Relaxed structures from a DFT study of Al on Si's site next to Hf on Si's site in SiO2 (P3221)

They can include metastable forms, forms that only their symmetry keeps from distorting, and reference structures, such as a clean host or a free molecule. Many lattices were held, and may come from another functional. Learned potentials proposed many of the starting structures, and made any amorphous part.

A supercell with the defect (1 Al, 1 Hf, 96 O and 46 Si atoms, net moment 1 μB), relaxed in HSE06:
144
Lattice="-12.2981 4.2602 0 -2.4596 -12.7805 0 7.3788 4.2602 10.8321" pbc="T T T"
Si -8.504 -6.267 0.019
Si -11.021 -2.018 0.005
Si -6.091 -1.998 0.001
Si -8.512 2.144 0.104
Al -13.476 -5.813 0.175
O -11.83 -5.999 0.543
O -4.588 -10.275 0.644
O -7.043 -5.989 0.636
O -2.203 -5.979 0.623
O -4.623 -1.815 0.639
O -11.956 2.437 0.575
O -9.578 -1.759 0.668
O -7.029 2.341 0.674
O -12.048 -2.516 1.147
O -2.15 -2.529 1.145
O -9.448 -6.789 1.217
O -4.616 -6.754 1.159
O -7.101 -2.49 1.157
O -9.523 1.589 1.235
O -4.549 1.685 1.165
O -2.126 -10.909 1.358
Si -10.944 -6.517 1.767
Si -6.067 -6.506 1.811
Si -1.213 -6.528 1.773
Si -8.554 -2.255 1.809
Si -3.608 -2.287 1.802
Si -10.995 1.944 1.794
Si -6 1.893 1.824
Si -3.653 -10.758 1.864
O -11.52 -7.882 2.411
O -6.6 -7.887 2.445
O -1.748 -7.928 2.387
O 0.71 -3.66 2.442
O -1.709 0.623 2.45
O -9.05 -3.641 2.453
O -4.125 -3.64 2.506
O -6.513 0.525 2.495
O -3.542 -1.152 2.947
O 1.366 -1.139 2.893
O -5.946 3.039 2.948
O -3.644 -9.639 3.031
O -1.118 -5.452 2.977
O -10.915 -5.412 2.956
O -6.001 -5.392 2.978
O -8.488 -1.134 2.967
Si -10.011 4.276 3.548
Si -7.53 -8.555 3.581
Si -2.643 -8.511 3.607
Si -9.972 -4.287 3.607
Si -0.178 -4.309 3.617
Si -7.538 -0.012 3.62
Si -2.619 -0.019 3.615
Si -5.08 -4.258 3.654
O -8.559 -7.475 4.187
O 1.343 1.141 4.211
O -8.45 1.173 4.213
O -3.538 -7.351 4.261
O -10.887 -3.157 4.295
O -1.101 -3.174 4.286
O -6.024 -3.128 4.316
O -3.548 1.109 4.285
O -1.67 -9.134 4.732
O -9.02 -4.936 4.736
O 0.801 -4.918 4.746
O -1.645 -0.646 4.738
O -4.123 3.633 4.749
O -9.103 3.654 4.725
O -4.172 -4.888 4.831
O -6.671 -0.633 4.822
Si -8.566 -6.353 5.342
Si 1.332 -6.277 5.429
Si -1.131 -2.015 5.407
Si -8.542 2.296 5.371
Si -3.635 2.252 5.423
Si 1.293 2.256 5.376
Si -3.634 -6.271 5.452
Si -6.075 -1.979 5.452
O -7.068 -6.22 5.912
O 0.324 -1.782 6.045
O -4.589 -1.666 5.991
O 2.747 2.483 6.03
O -7.086 2.602 5.99
O -2.182 -6.023 6.099
O -9.514 -1.758 6.085
O -2.193 2.491 6.095
O 2.778 -2.482 6.548
O 0.283 1.769 6.534
O -7.093 5.986 6.538
O -4.631 -6.826 6.6
O 0.305 -6.75 6.581
O -2.14 -2.464 6.58
O -4.671 1.767 6.559
O -7.02 -2.446 6.69
Si -6.15 -6.728 7.132
Si -1.145 -6.509 7.235
Si 1.333 -2.251 7.218
Si -3.606 -2.182 7.164
Si -6.142 2.015 7.161
Si -1.151 2.003 7.224
Si 3.76 2.003 7.19
Si -8.516 -2.201 7.277
O -6.762 0.638 7.702
O -4.194 4.65 7.745
O -4.22 -3.527 7.789
O -1.651 -7.885 7.896
O -8.99 -3.613 7.891
O 0.827 -3.628 7.885
O -1.636 0.623 7.893
O 3.24 0.648 7.882
O -6.275 -5.66 8.33
O -3.547 -1.091 8.348
O 3.866 3.149 8.32
O -1.065 -5.376 8.378
O 3.792 -5.344 8.442
O 1.383 -1.116 8.364
O -6.091 3.036 8.413
O -1.055 3.124 8.379
Si 2.352 -8.53 9.01
Si -0.115 -4.257 9.036
Si -2.589 0.001 9.037
Si 2.281 0.042 9.029
Si -7.619 0.159 8.99
Si -5.109 4.17 8.994
Si -0.136 4.265 9.039
Hf -5.343 -4.231 9.157
O 3.692 -2.94 9.543
O 1.317 1.185 9.631
O -6.007 5.35 9.627
O 1.419 -7.401 9.67
O -1.051 -3.125 9.69
O -3.53 1.133 9.679
O -1.102 5.388 9.68
O -6.613 -2.861 9.893
O 0.794 -4.912 10.197
O -1.676 -0.645 10.196
O -6.633 -0.176 10.196
O -4.162 3.611 10.172
O 5.732 3.584 10.158
O 0.79 3.665 10.218
O 3.174 -0.516 10.254
O -4.146 -4.951 10.446
Si 1.34 -6.286 10.83
Si 3.712 -1.932 10.809
Si 6.234 2.195 10.8
